compound; symmetry; theory; total density of states (TDOS) at EF [per eV per atom]
AgO; Fm-3m; DFT-r2SCAN; 0.658
K2LaAu2Se2; R-3m, #166; DFT-r2SCAN; 0.07
Li8AlN; P3m1, #156; DFT-r2SCAN; 0.37
ordered PdCd0.5Zn0.5; P4/mmm, #123; DFT-r2SCAN; 0.224